Computed values

1. CdAt₂ (R3̄m, No. 166), 2D sheet, layer count 1: MGGAC electron affinity 3.50 eV
2. Rb₂AgCoCl₆(101̄0) surface (P3̄m1, No. 164), 5.9 Å slab: WC electron affinity 3.81 eV
3. Rb₂VCl₃F(100) surface (Immm, No. 71), 10.5 Å slab: r²SCAN+D3(BJ)-ATM (remark: not the ground state) electron affinity 1.49 eV
4. CsZnInP₂(110) surface (C2/m, No. 12), 11.9 Å slab: r²SCAN electron affinity 2.23 eV
5. ordered MoSe₁.₅Te₀.₅, neutral tellurium vacancy in a sheet, supercell of 36 atoms: r²SCAN+D3(BJ)-ATM (remark: doubtful) electron affinity 4.57 eV
6. Mo₄S₅Se₂Te, neutral selenium vacancy (site 2 of 2) in a sheet, supercell of 36 atoms: r²SCAN (remark: doubtful) electron affinity 4.39 eV
7. In₂GaTeSe₂ (Cm, No. 8), 2D sheet, layer count 1: DFT-LDA (remark: doubtful) electron affinity 4.35 eV
8. MgPb₆S₇(001) surface (C2/m, No. 12), 9.1 Å slab: MS0 electron affinity 3.18 eV
9. BaAu₂P₄(100) surface (Fddd, No. 70), 4.9 Å slab: HSE electron affinity 3.33 eV
10. ordered Sn₀.₂₅Ge₀.₇₅(112̄0) surface (R3m, No. 160), hydrogen-terminated film, 8.3 Å thick: r²SCAN electron affinity 3.56 eV
11. Ga2SeS, sheet: PBEsol+D3 electron affinity 3.69 eV
12. potassium hexafluoroiridate(V) (R3̄m, No. 166), (112̄0) facet, 3.8 Å slab: r²SCAN+rVV10 electron affinity 6.78 eV